Simulation summary

crystal	theory	remark	result
isolated Ta adatom at the B-type step (triangular microfacet) on Hf(0001)	RPBE	the same calculation in r2SCAN+rVV10 missed its lab check on barriers; the adatom is metastable, as it's lower once it enters or rearranges the surface	migration barrier on the upper terrace, by hopping 0.048 eV; diffusion barrier for hopping along the lower step edge 0.133 eV; downhill exchange barrier at the step, from the upper edge 0.083 eV; ES barrier for descent by exchange, E_saddle(step) − E_saddle(terrace) 0.051 eV
a single W adatom at an A step (with a square microfacet) of Ir(111)	RPBE	the same calculation in r2SCAN+rVV10 missed its lab check on barriers	migration barrier on the upper terrace, by hopping 0.634 eV; diffusion barrier for hopping along the lower step edge 1.251 eV; energy barrier for an adatom at the upper step edge to hop down to the lower terrace 1.098 eV; Ehrlich–Schwoebel barrier for hopping (step-descent saddle energy minus terrace saddle energy) 0.317 eV; downhill exchange barrier at the step, from the upper edge 0.562 eV; ES barrier for descent by exchange, E_saddle(step) − E_saddle(terrace) -0.219 eV